r²SCAN run on YPdSb (P63mc) finished: states at Fermi level with spin-orbit coupling = 0.07 per eV per atom
r²SCAN run on hexagonal Zn12Pt7Ba2 (P-6, #174) finished: states at Fermi level with spin-orbit coupling = 0.33 per eV per atom
r²SCAN run on tetragonal SnCa2SrO (P4/mmm, #123) finished: states at Fermi level with spin-orbit coupling = 0.005 per eV per atom
r²SCAN run on hexagonal Zr5SiSb3 (P6_3/mcm, #193) finished: states at Fermi level with spin-orbit coupling = 0.43 per eV per atom
r²SCAN run on tetragonal SnAlRu2 (P4/mmm, #123) finished: states at Fermi level with spin-orbit coupling = 0.34 per eV per atom
r²SCAN run on monoclinic TaHfCa2P4 (P2/m, #10) finished: states at Fermi level with spin-orbit coupling = 0.28 per eV per atom, cohesive energy with spin-orbit coupling = 5.15 eV/atom
r²SCAN run on orthorhombic SnCu2Ca2 (Immm, #71) finished: states at Fermi level with spin-orbit coupling = 0.29 per eV per atom
r²SCAN run on orthorhombic Ir3La6O (Cmc2_1, #36) finished: states at Fermi level with spin-orbit coupling = 0.63 per eV per atom, cohesive energy with spin-orbit coupling = 5.68 eV/atom